Q: What does the learned potential PET-MAD (on structures that it relaxed and DFT didn't) give for TlCuRh2Se4 in R3m (ion: Cu, by: vacancy)?
A: The activation energy for Cu vacancy hopping (machine-learned force field) is 0.48 eV.

Task: estimate the r²SCAN result for Nb4FeP in P4/mcc.
Answer: net magnetization 0.21 μB/atom

Task: estimate the r²SCAN result for ScNi3Ru3P4 in P-6m2.
Answer: density 7.61 g/cc, cohesion energy 5.32 eV per atom and density of states at the Fermi level 0.36 per eV per atom

Task: estimate the PBE with spin-orbit coupling, by independent particles and with the shift to HSE06's gap, where absorption reaches 1 per μm result for HgU2O7 in C2/m (gap: HSE06, wavelength: 589, thickness: 500) (remark: by direct transitions alone, 0.34 eV above the indirect gap).
Answer: photon energy at which the absorption coefficient reaches 1 μm⁻¹ with spin-orbit coupling 3.15 eV

Task: estimate the HSE result for Cs2PbB6O12 in R-3c.
Answer: calculated energy gap 4.78 eV

Q: What does r2SCAN+rVV10 give for KCoO2 in R-3m?
A: The calculated energy gap is 1.79 eV.

Task: estimate the r²SCAN result for TaNbC2 in I41/amd.
Answer: average volume per atom 11.2 Å³ per atom

Q: What does r²SCAN give for B2 LaMg?
A: The net magnetization is 0.00 μB/atom.